At the DFT (PBE) level, ordered Sc0.5In0.5N (No. 166) shows a lattice parameter along the a axis of 3.283 Å, a lattice constant c of 15.75 Å, a ρ of 6.366 g/cm^3 and a ⟨dNN⟩ of 2.286 Å.